PET-OMat-S (machine-learned potential) predicts that Mg2Hg2S3Te (space group Cmmm) has a volume per atom of 22.1 A^3/atom.
MACE-MPA-0 (machine-learned potential) predicts that CoPtNi2N (space group P4/mmm) (remark: not the ground state) has a second-order elastic constant C44 of 88.14 GPa, a Γ-point frequency of the computational cell's topmost phonon branch of 504.0 cm^-1, a νH of 0.334, a longitudinal sound speed in the polycrystalline material of 5.223 km s⁻¹, a shear sound speed (polycrystalline) of 2.606 km s⁻¹ and a Debye characteristic temperature from elastic data of 393.1 K.
r2SCAN+SOC gives HfZr₃Mo₄N₄ (space group I4mm, no. 107) a volume per atom of 13.4 A^3/atom.
PET-MAD-S 1.6 (machine-learned potential) predicts that Zn₃Cd₃Se₂Te₄ (space group P3m1, no. 156) has an E_form of -0.60 eV/atom.
PET-MAD-S 1.6 (machine-learned potential) gives CaLaS₂ (space group P4/mmm, no. 123) (remark: without LO-TO splitting) a top zone-centre optical mode of 267 cm^-1.
DFT (PBEsol) predicts that Sc₃Zn₂Sn (space group P4/mmm, no. 123) has a lowest zone-center optical phonon frequency (negative if imaginary) of 80.97 cm^-1, a ρab (phonon-limited, 300 K) of 27.59 μΩ cm, a phonon contribution to the c-axis resistivity at 300 K of 70.77 μΩ cm, a λep of 0.172 and a conduction-electron mean free path at 300 K of 7.088 nm.
hybrid DFT (HSE06) gives ScCo₂Pb (space group Fm-3m, no. 225) (remark: doubtful) a G_VRH of 48.92 GPa, a VRH-averaged elastic modulus E of 123.6 GPa, a second-order elastic constant C11 of 127.4 GPa, a second-order elastic constant C12 of 67.00 GPa, a second-order elastic constant C44 of 67.62 GPa and a νH of 0.264.
PET-OMAD-S (machine-learned potential) gives MgZn₂Te₃ (space group Imm2, no. 44) a volume per atom of 29.7 A^3/atom.